HSE run on 4H-SiC (P63mc), Sc on Si's site next to interstitial O, 4H polytype, charge 0, spin 1/2, on the quasi-cubic site of Si, about Cs symmetry, nucleus: C with 3 Si at 1.82 to 1.84 Å and 1 Sc at 2.11 Å, 3.18 Å from the atom with the most spin finished: isotropic ¹³C hyperfine coupling a = 5.08 MHz, axial ¹³C hyperfine coupling b (A∥ = a + 2b) = 3.47 MHz, net spin on the atom (in its Voronoi cell) = 0.029 electrons, net s spin on the atom (in its PAW sphere) = 0.001 electrons, net p spin on the atom (in its PAW sphere) = 0.015 electrons
HSE run on diamond (carbon), Mg_C-N_C pair, charge 0, spin 1/2, about Cs symmetry, nucleus: C with 4 C at 1.52 to 1.55 Å, 2.3 Å from the atom with the most spin, mean of 2 alike finished: isotropic ¹³C hyperfine coupling a = 30.2 MHz, axial ¹³C hyperfine coupling b (A∥ = a + 2b) = 5.49 MHz, net spin on the atom (in its Voronoi cell) = 0.041 electrons, net s spin on the atom (in its PAW sphere) = 0.005 electrons, net p spin on the atom (in its PAW sphere) = 0.026 electrons